DFT results

Crystal	Space group	Case	Method	Remark	Result
CSe	Pnma	0.5 GPa	HLE17	-	energy at which optical absorption first reaches 10 per micrometre 3.426 eV; 589 nm reflectivity 11.92 %; index of refraction n for 589 nm light 2.054; imaginary part of the refractive index at 589 nm 0.000; index of refraction n for 193 nm light 0.451; imaginary part of the refractive index at 193 nm 0.295
PbZn7O8	P3m1	+4.5% biaxial strain in the (0001) plane	HSE06 hybrid DFT	-	theoretical energy gap 1.9 eV
Cd3S5Se2Zn4	R3m	-	r2SCAN meta-GGA	-	volume per atom 23 Å3/atom
H2Ca2O3	P-3m1	+1.6% uniaxial strain along [11-20], other dimensions held	r2SCAN+rVV10	doubtful	directional harmonic mean hole mass ⟨1/mh*⟩⁻¹ 1.557 m_e